Within LDA, La-substituted Al<sub>0.67</sub>Sc<sub>0.33</sub>N in the layered hexagonal phase, kept flat, with La at 16.7% cation-site occupancy (pinned to the wurtzite polymorph's (0001) surface mesh, biaxial in-plane strain of +3%, cation disorder from a single Al<sub>24</sub>Sc<sub>16</sub>La<sub>8</sub>N<sub>48</sub> SQS) (remark: not checked against measurements) is found to have a lattice constant a of 3.493 Å and a lattice constant c of 4.567 Å.

Within RPBE on r2SCAN geometries, selenium on an iridium site at a coherent twin boundary (CTB) on (111) in Ir [Fm-3m] (remark: not checked against measurements; a lower structure may be missing) is found to have a segregation energy (on the site nearest the fault plane, negative if bound) of -0.166 eV.

Within HSE06, La<sub>i</sub> in m-O<sub>2</sub>Zr (at the lowest point of the migration energy curve) (remark: a rival form or path lies close; not checked against measurements) is found to have a lowest principal value of the elastic dipole (positive if it expands the crystal) (charge +3, Fermi level at the valence band top) of 33.7 eV, a middle principal value of the elastic dipole (positive if it expands the crystal) (charge +3, Fermi level at the valence band top) of 44.3 eV and a highest principal value of the elastic dipole (positive if it expands the crystal) (charge +3, Fermi level at the valence band top) of 48.8 eV.

Within r²SCAN, N<sub>S</sub>-H<sub>i</sub> in 2H-MoS<sub>2</sub> [P6<sub>3</sub>/mmc] (2H polytype, at the measured lattice, charge 0, C3v symmetry, local vibrational mode: the 2nd highest of 5, a bend or wag of H across its bond to N, 2-fold degenerate) is found to have an isotope shift of the harmonic wavenumber (D in place of the defect's H) of -202.6 cm-1, a harmonic H/D wavenumber ratio (D in place of the defect's H) of 1.297 and an isotope shift of the harmonic wavenumber (¹⁵N in place of ¹⁴N at the defect's N) of -3.4 cm-1.

Within PBE0-D4//rev-vdW-DF2, solid Mo(C5H12N2S)(CO)5 (C5H12N2S has SMILES CN(C)C(=S)N(C)C) (crystal of discrete molecules packed in P21/c, 4 f.u. in the primitive cell) (remark: the same calculation in rev-vdW-DF2 missed its lab check on differences between like compounds; melting and decomposition are ignored; this method overstates metal-organics' vapor pressures, on average over tenfold) is found to have a log10 of the vapor pressure in Pa (25 °C) of -1.4, a log10 of the vapor pressure in Pa (75 °C) of 1.5, a log10 of the vapor pressure in Pa (125 °C) of 3.6, a log10 of the vapor pressure in Pa (175 °C) of 5.2 and a sublimation temperature at a vapor pressure of 1 Torr of 362 K.

Within r2SCAN+rVV10, P42/nmc tetragonal ZrO<sub>2</sub> containing 3.12% germanium and 3.12% titanium on the metal sites (fully relaxed Zr<sub>30</sub>GeTiO<sub>64</sub> supercell, one special quasi-random structure) (remark: the cell is held, and may deform if free) is found to have an effective polar phonon frequency of 217 cm-1.

Within r2SCAN+rVV10, the reaction B-O + HF → B-F + H-O of one molecule with one B-O bond in borosilicate glass with a 4:15 molar ratio of boron to silicon (model composition Si<sub>30</sub>B<sub>8</sub>O<sub>72</sub>) (at a representative 1.36 Å B–O bond, attacked B coordinated by 3 O, leaving O by 1 B and 1 Si, B–O–Si angle 143°) (remark: the glass is a bond-switching model) is found to have a zero-point correction to the energy of the molecule beside the bond before it reacts (relative to the free gas and the empty glass) of 0.07 eV, a zero-point correction to the transition-state energy (relative to the free gas and the empty glass) of -0.02 eV and a zero-point correction to the reaction energy (from the free gas and the empty glass) of 0.08 eV.

Within transition-state theory with Eckart tunneling on CCSD(T)//ωB97X-D3(BJ), the gas-phase oxidative addition of HCl to PtCl2(CO)2 to form PtHCl3(CO)2 (remark: the same calculation in ωB97M-V missed its lab check on rates; may be far slower at low pressure; its basis overbinds saddles with such heavy atoms, so the barrier is probably too low) is found to have a log10 of the rate constant in cm³ molecule⁻¹ s⁻¹ (100 °C, high-pressure limit) of -41.5, a log10 of the rate constant in cm³ molecule⁻¹ s⁻¹ (200 °C, high-pressure limit) of -35.5, a log10 of the rate constant in cm³ molecule⁻¹ s⁻¹ (300 °C, high-pressure limit) of -31.6 and a log10 of the rate constant in cm³ molecule⁻¹ s⁻¹ (400 °C, high-pressure limit) of -28.8.

Within scalar-relativistic r2SCAN, the isolated neutral Sr–Zr diatomic system (lowest electronic state identified) is found to have a highest occupied orbital energy (0.7 Å apart) of -4.40 eV, a highest occupied orbital energy (0.8 Å apart) of -4.14 eV, a highest occupied orbital energy (0.9 Å apart) of -4.18 eV, a highest occupied orbital energy (1 Å apart) of -4.62 eV, a highest occupied orbital energy (1.1 Å apart) of -4.30 eV and a highest occupied orbital energy (1.2 Å apart) of -3.96 eV.

Within r2SCAN+rVV10, m-phase ZrO<sub>2</sub> (P21/c) containing gallium at 6.25% and tantalum at 6.25% of all cations (fully relaxed Zr<sub>28</sub>Ga<sub>2</sub>Ta<sub>2</sub>O<sub>64</sub> supercell, one special quasi-random structure) is found to have an effective coordination number of Ga of 5.4, a mean bond length of Ga of 2.005 Å, an effective coordination number of Zr of 6.6, a mean bond length of Zr of 2.135 Å, an effective coordination number of Ta of 6.6 and a mean bond length of Ta of 2.040 Å.

dissociative electron attachment to gas-phase TaHF yielding TaH⁻ + F was studied in CCSD(T)//ωB97X-D3(BJ) (remark: not checked against measurements; a ground state's spin is unsure), where its thermochemical threshold energy at 0 K equals 5.50 eV.

Within HSE06 on r2SCAN geometries, an O atom (bonded to 2 In and 1 Ga; 3.71 Å from the defect) at interstitial H (charge +1; as a hydroxyl; nearest metals Zn at 2.4 Å, In at 2.7 Å, Zn at 2.9 Å, Ga at 3.0 Å and Zn at 3.0 Å) in a-InGaZnO<sub>4</sub> (cooling rate 3 K/ps) (remark: such values missed their lab check; a learned potential made the glass; includes a lasting rearrangement of the glass) is found to have a quadrupole coupling C_Q of ¹⁷O of 5.31 MHz.

Cr<sub>Si</sub> in sinoite (N<sub>2</sub>OSi<sub>2</sub>) was studied in DD-RSH-CAM (remark: less sure for a partly filled d or f shell; the host's gap may be too wide; this method missed its lab check), where its transition level above valence band (+1/0) equals 1.05 eV, its transition level below conduction band (+1/0) equals 7.06 eV, its transition level above valence band (0/-1) equals 3.51 eV, its transition level below conduction band (0/-1) equals 4.60 eV, its transition level above valence band (-1/-2) equals 5.95 eV and its transition level below conduction band (-1/-2) equals 2.16 eV.

Within B3LYP-D4/C-PCM, the fourth transition state in the aqueous cleavage of the Si-N bond of Si(OSiH3)2(OH)-NHSiH3 (a cluster model of silicon oxynitride) by F⁻ (3 further explicit waters, etchant at 1 mol/L, associative path; at this point: Si-N breaks) is found to have a Si-N distance (bond to the leaving group) of 2.321 Å and a magnitude of the imaginary frequency of 113 cm-1.

D022 NbPd<sub>3</sub> was studied in PBEsol + Boltzmann transport with electron-phonon scattering (remark: the same calculation in r2SCAN missed its lab check on Hall coefficients for a constant mean free path), where its ordinary weak-field Hall coefficient at 295 K (negative if electron-like) (field along a) equals 3.49 ×10⁻¹⁰ m³/C, its ordinary weak-field Hall coefficient at 295 K (negative if electron-like) (field along c) equals 4.28 ×10⁻¹⁰ m³/C, its ordinary weak-field Hall coefficient at 295 K (negative if electron-like) (averaged over directions) equals 3.75 ×10⁻¹⁰ m³/C and its phonon-limited Hall mobility at 295 K (from the means over directions) equals 30 cm²/(V s).

Within B2GP-PLYP-D3(BJ)//ωB97X-D3(BJ), the gas-phase dissociative electron attachment e⁻ + AuMe(PF3) → AuMe⁻ + PF3 (remark: not checked against measurements) is found to have a thermochemical threshold energy at 0 K of 0.96 eV.